Crystal, System, Functional, Result
encounter complex of IrCl3 and N2H4 en route to the oxidative-addition product Ir(NH2)2Cl3 in the gas phase, triplet, ωB97X-D3(BJ), "entropy minus the summed entropies of the isolated reactants, all at 1 bar and 298 K -167.2 J/(mol K); Σq_Hirshfeld (atoms of reactant 1) -0.35 e; Nα − Nβ on the first reactant fragment 1.94"
prereactive complex in the gas-phase abstraction reaction of HfF4 with GeH3 forming HfF3 and GeH3F, doublet, ωB97X-D3(BJ), "entropy minus the summed entropies of the isolated reactants, all at 1 bar and 298 K -119.2 J/(mol K); Hf–Ge distance for the extra bond between the two reactants 3.18 Å; Mayer bond order of the additional Hf–Ge bond between the two reactants 0.20; Σq_Hirshfeld (atoms of reactant 1) -0.17 e; Nα − Nβ on the first reactant fragment 0.24"